1. Cu (Fm-3m), Si on Cu's site at the intrinsic stacking fault on (111): r2SCAN meta-GGA (remark: not checked against measurements) E_seg at the site nearest the fault plane, negative for binding -0.107 eV